Simulation summary

Calculations on rubidium diffusion via Si⁰–Si²⁺–O in Si(001)/SiO2 interface model A (entry 12, d(Si–Si) = 2.33 Å, ∠Si–O–Si = 138°) with HSE06 hybrid DFT yield a formation energy with respect to the atom in crystalline silicon of -3.37 eV and a migration barrier E_m of 0.0690 eV.

Calculations on S for Si in plane 1 (site 3, with 6 Ti and 2 Si as neighbours) at a contact of amorphous Ti0.50Si0.50 on Si, sample 11 with r²SCAN (VASP, relaxed) yield a dopant segregation energy referenced to the bulk of -2.81 eV, a ΔΦ_Bn of 0.118 eV and a ΔV on dopant incorporation of 4.43 Å3.

Calculations on the S-doped a-Ti0.50(Si,Ge)0.50/Si0.5Ge0.5 interface (sample 16, dopant on Si site 3 in layer 1, coordination 2 Ti + 1 Ge + 2 Si) with PET-MAD (a learned potential, unrelaxed) yield a dopant segregation energy referenced to the bulk of -1.85 eV.

Calculations on Se_i in the a-Ti0.50Si0.50 layer of a contact to Si (site 1, coordination 2 Ti + 5 Si, wide sample #2) with r²SCAN (VASP, relaxed) yield a dopant segregation energy referenced to the bulk of -2.14 eV, a ΔΦ_Bn of 0.0638 eV and a ΔV on dopant incorporation of 4.03 Å3.

Calculations on a Σ3(112) grain boundary in Rh with S at interstitial site 1 with PET-MAD (a learned potential) yield a segregation energy normalized by the number of defects of -1.09 eV, a specific grain-boundary energy of -0.136 J/m² and a grain boundary excess volume of 0.749 angstrom.

With PET-MAD (a learned potential), we obtain for C migrating along the Si⁰–Si³⁺–O path at the Si(110)/SiO2 interface (model A, entry 62, Si–Si distance 2.34 Å, Si–O–Si angle 150°) under -6.0% strain a final-state energy relative to the initial state of the hop of 3.32 eV and a migration barrier E_m of 3.52 eV.

With PET-MAD (a learned potential), we obtain for a Σ3(111) grain boundary in Rh with its roomy atom taken out and its tight atom taken out, in a 4-fold cell a segregation energy normalized by the number of defects of -0.136 eV and a grain boundary excess volume of 0.800 angstrom.

Calculations on the O/Au(111) adsorption system with BEEF-vdW (VASP, free layers: 2, layers: 4) yield an energy of adsorption of oxygen at 1/4 ML surface coverage of -0.068 eV, an adsorbate-induced work function change at 1/4 ML of 0.54 eV and an out-of-plane O vibration frequency at 1/4 monolayer of 343 1/cm.